DFT results

With GFN1-xTB (tight binding), we obtain for Sn3SiGe4 (P3m1) an average volume per atom of 27.0 Å³/atom.